{"formula": "K2TiRuO6", "sg": "Fm-3m, #225", "xc": "WC", "mean density of states in a window of roughly ±0.2 eV centred on E_F [states/eV per atom]": 0.443}
{"formula": "MgZrZn", "sg": "P4/nmm", "xc": "PBEsol", "mean density of states in a window of roughly ±0.2 eV centred on E_F [states/eV per atom]": 0.565}
{"formula": "Ru5Ni", "sg": "P-6m2, #187", "xc": "r2SCAN+rVV10", "mean density of states in a window of roughly ±0.2 eV centred on E_F [states/eV per atom]": 0.915}
{"formula": "SnGeSi", "sg": "C2/m", "case": "-2.4% biaxial strain in the (100) plane, other dimensions held", "xc": "rev-vdW-DF2", "mean density of states in a window of roughly ±0.2 eV centred on E_F [states/eV per atom]": 0.038}
{"formula": "ordered Hf0.5Ti0.5Se2", "sg": "P2/m, #10", "xc": "PBEsol", "mean density of states in a window of roughly ±0.2 eV centred on E_F [states/eV per atom]": 0.202}
{"formula": "RhNi2Mg3", "sg": "P4/mmm, #123", "xc": "HSE06", "mean density of states in a window of roughly ±0.2 eV centred on E_F [states/eV per atom]": 0.239}
{"formula": "TiCuAl2", "sg": "P4mm, #99", "xc": "AM05", "mean density of states in a window of roughly ±0.2 eV centred on E_F [states/eV per atom]": 0.679, "average electron speed at the Fermi level [10⁵ m/s]": 3.722}
{"formula": "trigonal BaSi2", "sg": "P-3m1, #164", "case": "+1.5% biaxial strain in the (0001) plane", "xc": "HSEsol", "mean density of states in a window of roughly ±0.2 eV centred on E_F [states/eV per atom]": 0.227, "average electron speed at the Fermi level [10⁵ m/s]": 6.213, "strain energy [meV per atom]": 5.095, "⟨σ_∥⟩ (tension positive) [GPa]": 2.145}
{"formula": "Zn4Ag4Ge", "sg": "I4/mmm, #139", "xc": "r2SCAN", "mean density of states in a window of roughly ±0.2 eV centred on E_F [states/eV per atom]": 0.265}
{"formula": "TiZrCN", "sg": "R3m, #160", "case": "on the lattice of HfZrCN", "xc": "HSE06", "mean density of states in a window of roughly ±0.2 eV centred on E_F [states/eV per atom]": 0.268, "average electron speed at the Fermi level [10⁵ m/s]": 7.374}
{"formula": "CoAuCu", "sg": "P3m1", "case": "+1% biaxial strain in the (11-20) plane", "xc": "HISS", "mean density of states in a window of roughly ±0.2 eV centred on E_F [states/eV per atom]": 0.234, "spin polarization near E_F [%]": -9.18, "maximum site-projected spin moment [μ_B]": 2.004, "strain energy [meV per atom]": -2.963, "⟨σ_∥⟩ (tension positive) [GPa]": 2.823}
{"formula": "Ba2LaAu", "sg": "P4/mmm, #123", "xc": "HSE06", "mean density of states in a window of roughly ±0.2 eV centred on E_F [states/eV per atom]": 1.241, "average electron speed at the Fermi level [10⁵ m/s]": 3.240, "shear modulus (VRH average) [GPa]": 9.57, "Young's modulus E in the Hill approximation [GPa]": 24.88, "C11 [GPa]": 35.87, "C12 [GPa]": 14.28}